Calculated properties

- monoclinic Tl2HfSe3 in P21/m, no. 11: r2SCAN+rVV10 specific heat at constant volume at 298 K 0.177 J/g·K
- cubic RbMgBO3 in P213, no. 198, hole carriers: HSE06 + SOC (remark: The holes are so heavy that they may hop rather than move in bands, which the calculation assumes) thermoelectric power (TEP) at 600 K with doping of 1e+18 per cubic centimetre 815 uV/K, thermoelectric power (TEP) at 600 K with doping of 1e+19 per cubic centimetre 616 uV/K, thermoelectric power (TEP) at 600 K with doping of 1e+20 per cubic centimetre 417 uV/K, thermoelectric power (TEP) at 600 K with doping of 1e+21 per cubic centimetre 214 uV/K